DFT results

crystal, system, method, remark, ¹⁷O quadrupolar coupling constant C_Q [MHz], η_Q
InGaZnO4 (amorphous), "O atom (bonded to 3 In; 2.80 Å from the defect) at an O vacancy (charge +2; the missing O was bonded to 3 In and 1 Ga; nearest metals Ga at 2.2 Å, In at 2.2 Å, In at 2.3 Å, In at 2.6 Å and Ga at 3.4 Å)", DFT-r2SCAN, such values missed their lab check; a learned potential made the glass, 4.80, 0.19